First-principles data

Y8ZnSe4S3 (space group R-3m) by r2SCAN meta-GGA → mean Bader basin volume (Y) 16.0 Å³, mean Bader basin volume (Zn) 31.2 Å³, mean Bader basin volume (Se) 31.6 Å³, mean Bader basin volume (S) 27.8 Å³
Tl2SrCl4 (space group P4122) by r2SCAN+rVV10 → mean Bader basin volume (Tl) 32.1 Å³, mean Bader basin volume (Sr) 18.8 Å³, mean Bader basin volume (Cl) 34.6 Å³
IrPtSi2 (space group Pmc21) by r2SCAN meta-GGA → mean Bader basin volume (Ir) 19.7 Å³, mean Bader basin volume (Pt) 19.8 Å³, mean Bader basin volume (Si) 9.6 Å³
Sn3(P2O7)2 (space group P-1) by r2SCAN+rVV10 → mean Bader basin volume (Sn) 19.4 Å³, mean Bader basin volume (P) 2.8 Å³, mean Bader basin volume (O) 15.2 Å³
Yb3Pd4 (space group R-3) by r2SCAN meta-GGA → mean Bader basin volume (Yb) 15.3 Å³, mean Bader basin volume (Pd) 23.6 Å³
Rb2KRhH6 (space group Fm-3m) by r2SCAN meta-GGA → mean Bader basin volume (Rb) 27.3 Å³, mean Bader basin volume (K) 21.1 Å³, mean Bader basin volume (Rh) 18.5 Å³, mean Bader basin volume (H) 10.3 Å³
Ca4Te3 (space group R-3m) by r2SCAN+rVV10 → mean Bader basin volume (Ca) 23.2 Å³, mean Bader basin volume (Te) 49.6 Å³
MgNiVO(PO4)2 (space group Pnma) by r2SCAN+U → mean Bader basin volume (Mg) 5.7 Å³, mean Bader basin volume (Ni) 8.7 Å³, mean Bader basin volume (V) 7.0 Å³, mean Bader basin volume (P) 2.8 Å³, mean Bader basin volume (O) 14.6 Å³